When polar orthorhombic (Pca21) Hf0.75Zr0.25O2 with Mg on 3.12% of the cation sites and compensating vacancies on 1.56% of the O sites (stress-free, one quasi-random Hf23Zr8MgO63 cell) is calculated with HSE06 on r2SCAN+rVV10 geometries (remark: not checked against measurements), the calculated bandgap energy (counting any defect levels) is 5.2 eV. When an In atom (neighbours O at 2.06, 2.12, 2.12, 2.14 and 2.18 Å; nearest metal Zn at 3.02 Å) in amorphous oxide with a metal composition of In:Ga:Zn = 3:1:1 (pristine, quenched model 6) is calculated with LAK ΔSCF on r2SCAN geometries (remark: not checked against measurements; a learned potential made the glass), the In 3d core-level binding energy shift relative to the In average in the defect-free film is -0.07 eV. We ran DFT-LDA on the P21/c monoclinic phase of HfO2 with Ga dopants on 9.38% of cation sites and V co-dopants on 9.38% (zero pressure, one Hf26Ga3V3O64 SQS) (remark: not checked against measurements) and found that its one third of the trace of the optical dielectric tensor is 5.36. When the Sc–La complex (Sc_Hf–La_Hf) in monoclinic hafnium dioxide [P21/c] (charge -1, spin 1/2, about C1 symmetry, nucleus: Hf with 7 O at 2.05 to 2.22 Å, 3.05 Å from the atom with the most spin) is calculated with HSE06 hybrid DFT (remark: this charge is never the stable one; the isotropic part lacks core polarization), the isotropic hyperfine coupling constant of ¹⁷⁷Hf is -8.27 MHz and the ¹⁷⁷Hf dipolar HFC A_dip (A∥ = A_iso + 2A_dip) is -0.39 MHz. We ran transition-state theory on rev-vdW-DF2//r2SCAN+rVV10 on the reaction O-H* + Si3H8 → O-SiH2(SiH3)* + SiH4 (first ligand exchange) on amorphous SiO2 with 4.1 × 10¹⁴ OH groups/cm² (lateral cell size 1.45 nm²) (remark: r2SCAN+rVV10 missed its lab check on barriers; one patch of a glass that a learned potential made) and found that its log10 k for the surface reaction of the adsorbed reactant (k in s⁻¹, 300 °C) is -3.1 and its log10 k for the surface reaction of the adsorbed reactant (k in s⁻¹, 400 °C) is -0.9. We ran HSE06 on r2SCAN+rVV10 geometries on a bilayer of HfSSe (Se-Hf-S from the bottom) on ZrS2 in AbC AcB stacking (sites lettered from the bottom, anions in capitals, strained to a common lattice) (remark: not checked against measurements) and found that its energy of the valence band top at the Gamma point measured from the vacuum level above is -6.324 eV, its wavefunction weight on layer 1 from the bottom at the valence band edge E_v is 0.00 %, its wavefunction weight on layer 2 from the bottom at the valence band edge E_v is 100 %, its E_CBM at M w.r.t. the vacuum above the top surface is -5.000 eV, its projected weight of the lowest-energy conduction band state on layer 1 from the bottom is 100 % and its projected weight of the lowest-energy conduction band state on layer 2 from the bottom is 0.00 %. When magnesium and hafnium co-doped GaN, hexagonal BN-like polymorph with planarity enforced, 8.33% and 8.33% of cation sites respectively (-2% biaxial strain relative to the wurtzite phase's (0001) plane, one Ga40Mg4Hf4N48 SQS cell) is calculated with DFT-LDA (remark: not checked against measurements), the lattice parameter a is 3.139 angstrom and the unit-cell edge c is 5.161 angstrom. We ran PBEsol on HSE06 geometries on Ca on the Si site in 4H-carborundum (4H polytype, charge 0, spin 1, on the quasi-cubic site of Si, about Cs symmetry, nucleus: C with 4 Si at 1.87 to 1.90 Å, 2.76 Å from the atom with the most spin, mean of 2 alike) and found that its isotropic ¹³C hyperfine coupling constant is 6.11 MHz, its ¹³C anisotropic hyperfine parameter b (A∥ = a + 2b) is 3.52 MHz and its ∫(ρ↑ − ρ↓) dV over the atom's Voronoi cell is 0.063 electrons. When NH3 adsorbed on Rh(111) precovered with 11.9 O per nm² (1.01 nm² cell) is calculated with rev-vdW-DF2, the smallest bond length between N of the adsorbate and Rh of the surface is 2.14 angstrom and the d(N–H) in the adsorbate is 1.03 angstrom. When an In atom (bonded to 6 O; 2.55 Å from the defect) at interstitial H (charge -1; as a hydroxyl; nearest metals In at 2.5 Å, In at 2.7 Å, In at 2.7 Å, In at 2.7 Å and In at 2.8 Å) in a-InGaO (In:Ga = 2:1) is calculated with HSE06 on r2SCAN geometries (remark: such values missed their lab check, which had only other elements; a learned potential made the glass; metals trap two of the electrons, and in HSE06 such forms are almost never as stable as charge +1; includes a lasting rearrangement of the glass), the C_Q (e²qQ/h) of ¹¹⁵In is -166 MHz. We ran LC-ωPBE-D3(BJ)/SMD//B3LYP-D4 on the aqueous Si(SiH3)2F-SiH3 + H2O reaction assisted by NH3 (Si–Si cleavage in a cluster model of silicon) (extra explicit waters: 3, etchant: 1 M, mechanism: associative) (remark: this method missed its lab check; in ωB97M-V/SMD it lies below a neighboring minimum, so is no barrier from that side) and found that its ΔG(TS3, H transfer) vs. separated reactants at 25 °C is 54.0 kJ/mol. When an O vacancy with added N (charge 0; spin moment 1 μB; 1.4 Å into the amorphous Al2O3 from the interface; nearest its centre are N at 0.0 Å, Al at 1.8 Å and Al at 1.9 Å) in a stack of bilayer of a-Al2O3 on top of a-InGaZnO4 is calculated with PBEsol on HSE06 geometries (remark: atoms' shifts narrowly missed their lab check; one small model of the interface), the defect-induced initial-state Al 2p core-level shift for one atom 3.6 Å from the defect center is 0.03 eV. We ran LAK on r2SCAN geometries on a Ga atom (bonded to 5 O; 3.15 Å from the defect) at interstitial H (charge -1; as a hydroxyl; nearest metals Zn at 2.4 Å, In at 2.5 Å, Zn at 2.6 Å, Zn at 3.0 Å and In at 3.0 Å) in amorphous oxide with a metal composition of In:Ga:Zn = 2:1:2 (remark: such values missed their lab check; a learned potential made the glass; it may ionize in a larger cell; metals trap two of the electrons, and in HSE06 such forms are almost never as stable as charge +1; includes a lasting rearrangement of the glass) and found that its gallium-71 quadrupolar coupling C_Q is -10.1 MHz. We ran PBEsol on r2SCAN+rVV10 geometries on (001)-oriented polar orthorhombic HfO2 (space group Pca2_1) between short-circuited (110)-oriented molybdenum electrodes (8 cation planes thick, bcc Mo strained to fit the film, abrupt single-domain model, polarization counted from cubic fluorite, with 1/2 O added for each outermost cation at its top interface, polarized away from the top interface) (remark: not checked against measurements; includes any change in the interface's reconstruction) and found that its uncorrected oxygen incorporation energy at the stoichiometric interface with respect to O2 at 0 K is -4.03 eV per O added. When the Rh interstitial in Nb2N (niobium subnitride) [P-31m] is calculated with PBEsol on r2SCAN geometries (remark: not checked against measurements; a lower, disordered structure isn't counted), the E_sol(Rh) vs. bulk Rh is 5.37 eV. We ran DD-PBE0 on HSE06 geometries on the vacancy–Sc complex (v_O–Sc_Zr) in monoclinic zirconium oxide (charge +2, spin 1/2, on the O site with 3 Zr at a mean 2.09 Å, about C1 symmetry, nucleus: Zr with 7 O at 2.04 to 2.28 Å, 4.66 Å from the atom with the most spin) (remark: the isotropic part is numerically unsure by about 3 MHz; the isotropic part lacks core polarization) and found that its isotropic hyperfine parameter a for zirconium-91 is -3.30 MHz.